Task: estimate the DFT-r2SCAN result for CuPdPtSe4 (Imma).
Answer: Im ε_inter at ħω = 0.5 eV 39, Im ε_inter at ħω = 0.75 eV 16, Im ε_inter at ħω = 1 eV 11, Im ε_inter at ħω = 1.25 eV 15, Im ε_inter at ħω = 1.5 eV 18 and Im ε_inter at ħω = 2 eV 17

Q: What does DFT-HSE06 give for NdNaSiS₄ (P2₁/m) (remark: 4f levels left out)?
A: The calculated band-gap energy is 3.29 eV.

Q: What does DFT-r2SCAN give for CoCeSi₂ (Cmcm)?
A: The average Bader charge of Ce is 1.47 e, the average Bader charge of Co is -0.84 e and the average Bader charge of Si is -0.32 e.

Task: estimate the DFT-r2SCAN result for NiUSb₂ (P4/nmm).
Answer: ⟨V_Bader⟩(U) 21.7 Å3, ⟨V_Bader⟩(Ni) 13.8 Å3 and ⟨V_Bader⟩(Sb) 26.9 Å3